Crystal, Case, Method, Remark, Result
the gas-phase dissociative electron attachment e⁻ + SiCl2(NMe3) → SiCl2⁻ + NMe3, -, ωB97M-V//ωB97X-D3(BJ), not checked against measurements, thermochemical threshold energy at 0 K 0.08 eV
migration of the C atom deeper into Rh at its (110) surface, "1.6 C/nm², most stable surface site → most stable subsurface site within the top 2.15 Å", r²SCAN+rVV10 + harmonic transition-state theory on rescaled rev-vdW-DF2 geometries and vibrations, -, log10 of the rate constant in s⁻¹ (200 °C) 3.5; log10 of the rate constant in s⁻¹ (300 °C) 5.1; log10 of the rate constant in s⁻¹ (400 °C) 6.3